First-principles data

r2SCAN predicts that ordered Sr0.25Ca0.75Al2 (R3m) has a cell volume per atom of 21.8 Å3/atom.
r²SCAN+U predicts that CaNiPd3O8 (R-3m) has a bulk modulus B_0 of 86 GPa.
r²SCAN+rVV10 gives Sn2AgSe3S (R-3m) a V_zz(Ag) of -5.05 ×10²¹ V/m², a silver electric field gradient (EFG) asymmetry parameter of 0.00, a V_zz(Se) of -3.17 ×10²¹ V/m², a selenium electric field gradient (EFG) asymmetry parameter of 0.01, a V_zz(S) of -1.26 ×10²¹ V/m² and a sulfur electric field gradient (EFG) asymmetry parameter of 0.00.
r²SCAN+rVV10 predicts that ZrMnTe4 (P2/m) has a Te 5p-band center vs. E_F (occupied states) of -2.63 eV.
r2SCAN gives Ag6MgCa (Pmm2) a bulk modulus B_0 of 70 GPa.
r2SCAN gives CoZrHf (Fmmm) an abs(m_spin) on Co (SOC) of 0.79 μ_B.
r²SCAN+rVV10 predicts that La6Ge2SiSe3 (C2/m) has a minimum La–Si interatomic distance of 3.05 Å, a minimum La–Ge interatomic distance of 3.06 Å and a minimum La–Se interatomic distance of 3.14 Å.
r²SCAN+U shifted to the HSE06 gap predicts that TaMnCa2O6 (P21/m) has a static refractive index n(0) of 2.11, a high-frequency dielectric constant ε_∞ of 4.43, a refractive index n (λ = 589 nm) of 2.19, a long-wavelength birefringence of 0.135, an optical birefringence at 589 nm of 0.213 and a photon energy at which the direct absorption coefficient reaches 1 μm⁻¹ of 2.74 eV.
r2SCAN predicts that PtCaSi (Pnma) has a reflectivity for light of wavelength 450 nm of 34 %, a reflectivity for light of wavelength 550 nm of 51 %, a reflectivity for light of wavelength 633 nm of 58 % and a reflectivity for light of wavelength 650 nm of 60 %.
r2SCAN predicts that RuMoVNb (P4mm) has a ρλ along the worst axis of 15.9 ×10⁻¹⁶ Ω m².
r2SCAN predicts that Al7Fe5Sc (Imm2) has a magnetic moment at the Sc site of -0.18 μ_B.
r2SCAN predicts that AlZn2 (I4/mmm) has an occupation n_3d per Zn atom of 10, a Zn 3d-band center vs. E_F (occupied states) of -7.93 eV, an occupation n_3p per Al atom of 2.8 and an Al 3p-band center vs. E_F (occupied states) of -4.54 eV.
r2SCAN gives TlNiMnSe3 (P21/m) a cell volume per atom of 23.3 Å3/atom.
r²SCAN+rVV10 predicts that OsCs2Cl6 (I4/mmm) has a hole effective mass in the ab plane of 14 m₀ and a c-axis hole effective mass of 6.1 m₀.
r2SCAN predicts that ScZrNiRu (F-43m) has a reflectivity for light of wavelength 450 nm of 42 %, a reflectivity for light of wavelength 550 nm of 46 %, a reflectivity for light of wavelength 633 nm of 47 % and a reflectivity for light of wavelength 650 nm of 47 %.
r2SCAN predicts that Ba2Pt4AuAs3 (P-4m2) has a Ba-5d N(E_F) per eV per Ba atom of 0.33, a Pt-5d N(E_F) per eV per Pt atom of 0.39, an Au-5d N(E_F) per eV per Au atom of 0.11, an As-4s N(E_F) per eV per As atom of 0.042 and an As-4p N(E_F) per eV per As atom of 0.44.